DFT results

DFT (r2SCAN) predicts that Sr7In3N2 (Cmmm) has a nearest neighbours (Sr–N) of 2.48 Å, a nearest neighbours (In–In) of 3.28 Å and a nearest neighbours (Sr–In) of 3.53 Å.
DFT (r2SCAN) predicts that MoWNbTa (F-43m) has a nearest neighbours (Nb–W) of 2.79 Å and a nearest neighbours (Ta–Mo) of 2.79 Å.
DFT (r2SCAN) gives CrNiSi (P-62m) a nearest neighbours (Ni–Si) of 2.27 Å and a nearest neighbours (Cr–Si) of 2.51 Å.
DFT (r2SCAN) gives Rh2Mg11 (I-43m) a nearest neighbours (Mg–Rh) of 2.81 Å and a nearest neighbours (Mg–Mg) of 2.83 Å.
DFT (r2SCAN) predicts that Pr6MoO12 (R-3) has a nearest neighbours (Mo–O) of 1.95 Å and a nearest neighbours (Pr–O) of 2.32 Å.
DFT (r2SCAN) gives CoV8 (I4/mmm) a nearest neighbours (V–Co) of 2.54 Å and a nearest neighbours (V–V) of 2.55 Å.
DFT (r2SCAN) predicts that Al5CuNi2Ti2 (P4/mbm) has a nearest neighbours (Ni–Al) of 2.35 Å, a nearest neighbours (Ti–Ni) of 2.49 Å and a nearest neighbours (Cu–Al) of 2.65 Å.
DFT (r2SCAN) gives CdRu4Sc5 (P4/mmm) a nearest neighbours (Sc–Ru) of 2.69 Å and a nearest neighbours (Sc–Cd) of 3.12 Å.
r²SCAN+U predicts that TaCr2BiO8 (Cmmm) has a nearest neighbours (Cr–O) of 1.98 Å, a nearest neighbours (Ta–O) of 1.98 Å and a nearest neighbours (Bi–O) of 2.06 Å.
DFT (r2SCAN) predicts that PtNi3Co4 (Pmma) has a nearest neighbours (Co–Co) of 2.40 Å, a nearest neighbours (Ni–Ni) of 2.48 Å, a nearest neighbours (Co–Ni) of 2.49 Å and a nearest neighbours (Ni–Pt) of 2.50 Å.
DFT (r2SCAN) gives ZnAu4Pd (C2/m) a nearest neighbours (Au–Zn) of 2.80 Å and a nearest neighbours (Pd–Au) of 2.80 Å.
DFT (r2SCAN) predicts that Ba2NiGe3 (Fmmm) has a nearest neighbours (Ni–Ge) of 2.34 Å and a nearest neighbours (Ba–Ge) of 3.48 Å.
DFT (r2SCAN) gives Pu3Au4Al2 (C2/m) a nearest neighbours (Au–Al) of 2.59 Å and a nearest neighbours (Pu–Au) of 3.06 Å.
DFT (r2SCAN) gives MnCr14V (Cmmm) a nearest neighbours (Cr–Cr) of 2.56 Å, a nearest neighbours (Cr–Mn) of 2.57 Å and a nearest neighbours (V–Cr) of 2.57 Å.
DFT (r2SCAN) gives Hf4BSe5 (C2/m) a nearest neighbours (Hf–B) of 2.40 Å and a nearest neighbours (Hf–Se) of 2.63 Å.
r²SCAN+rVV10 predicts that AgS2IO8 (C2/m) has a nearest neighbours (S–O) of 1.44 Å, a nearest neighbours (I–O) of 2.16 Å and a nearest neighbours (Ag–O) of 2.34 Å.
r²SCAN+rVV10 predicts that In3Tl2NaBr6 (C2/m) has a nearest neighbours (Na–Br) of 2.91 Å, a nearest neighbours (In–Br) of 3.13 Å and a nearest neighbours (Tl–Br) of 3.23 Å.
DFT (r2SCAN) predicts that PtRhMg4 (C2/m) has a nearest neighbours (Mg–Rh) of 2.67 Å and a nearest neighbours (Mg–Pt) of 2.69 Å.
DFT (r2SCAN) gives Ca4NdO10B3 (Cm) a nearest neighbours (B–O) of 1.37 Å, a nearest neighbours (Nd–O) of 2.29 Å and a nearest neighbours (Ca–O) of 2.30 Å.
r²SCAN+rVV10 predicts that La2Se3 (P21/m) has a nearest neighbours (La–Se) of 2.86 Å.
r²SCAN+rVV10 gives SnTe2 (P63mc) a nearest neighbours (Sn–Te) of 2.96 Å.
DFT (r2SCAN) predicts that InMg2 (Pnma) has a nearest neighbours (Mg–In) of 3.05 Å.
DFT (r2SCAN) gives Sn3PtCa (I4mm) a nearest neighbours (Pt–Sn) of 2.57 Å and a nearest neighbours (Ca–Sn) of 3.50 Å.
r²SCAN+rVV10 predicts that NpGe2F8 (C2/m) has a nearest neighbours (Ge–F) of 1.84 Å and a nearest neighbours (Np–F) of 2.10 Å.